Calculated properties

Compound & Symmetry & System & Method & Remark & Result \\
\hline
MgZnSeTe & Cc & - & PBEsol & - & transverse speed of sound in a polycrystal 1.999 km/s; elastic Debye temperature 222.0 K \\
Cd$_{4}$HgSSe$_{4}$ & R3m & - & PET-OMat-S (machine-learned potential) & - & bulk modulus 45 GPa \\
MgAg$_{2}$PbSe$_{4}$ & I$\bar{4}$2m & - & MACE-MPA-0 (machine-learned potential) & - & elastic constant C44 11.71 GPa; Poisson's ratio (Hill average) 0.409; longitudinal speed of sound in a polycrystal 3.100 km/s; transverse speed of sound in a polycrystal 1.215 km/s; elastic Debye temperature 133.5 K \\
RhAuNi$_{2}$Ge$_{2}$ & P4mm & - & MACE-MPA-0 (machine-learned potential) & - & volume 14 Å³/atom \\
RaMgSbH & P3m1 & - & PET-MAD-S 1.6 (machine-learned potential) & without LO-TO splitting & highest zone-center phonon 1030 cm-1 \\
CoAl7 & Fm-3m & on the lattice of CoPd7 & SOGGA & - & density of states within about 0.2 eV of the Fermi level 0.507 states/eV per atom; largest spin moment on one atom 0.000 μB \\
NiAgTe & F$\bar{4}$3m & - & r2SCAN & - & density 8.594 g/cm³; mean distance to the nearest neighbour 2.643 Å; lattice constant a 6.103 Å; mean distance from the Ag site to its 4 nearest neighbours 2.643 Å \\
AuCd$_{5}$ & P$\bar{6}$2m & - & HISS+SOC & - & calculated band gap 0.0 eV \\
Ta2TiSi3C6 & P3m1 & - & r2SCAN-L & - & calculated band gap 0.0 eV \\
Hf2CSb & R-3m & - & PET-OMat-S (machine-learned potential) & - & elastic constant C44 43.62 GPa; Poisson's ratio (Hill average) 0.352; longitudinal speed of sound in a polycrystal 4.075 km/s; transverse speed of sound in a polycrystal 1.948 km/s; elastic Debye temperature 250.3 K \\
Cd2Mg3SSe4 & R3m & - & PBEsol & - & electron effective mass 0.15 m_e \\
Pt2Co3 & R-3m & on the lattice of Pt2Cu3 & r2SCAN & - & magnetic moment 1.3 μB/atom \\
Hf4CN3 & Cmmm & - & LDA & - & density of states within about 0.2 eV of the Fermi level 0.258 states/eV per atom \\
CsPbBr$_{3}$ & I4/mcm & under biaxial strain of -0.8% in the (110) plane & LDA & - & energy relative to the unstrained cell 0.847 meV/atom; mean in-plane stress, positive in tension -0.463 GPa \\
Tl$_{2}$Ga$_{2}$AlAs$_{5}$ & I$\bar{4}$m2 & - & PET-OMAD-S (machine-learned potential) & - & shear modulus (Hill average) 25.72 GPa; Young's modulus (Hill average) 66.95 GPa; elastic constant C11 96.55 GPa; elastic constant C12 27.82 GPa; elastic constant C13 44.64 GPa; elastic constant C33 78.74 GPa \\
V2ReCuAs2 & Imma & - & PBEsol & - & formation energy -0.2 eV/atom \\